DFT results

orthorhombic CsRbSr$_2$Cl$_6$ (Amm2) was studied in PBEsol (remark: doubtful: it includes the strain energy of another functional's geometry), where its excess enthalpy over a mechanical mixture of Cmcm CsSrCl$_3$ and Cmcm RbSrCl$_3$ equals 0.723 meV per atom.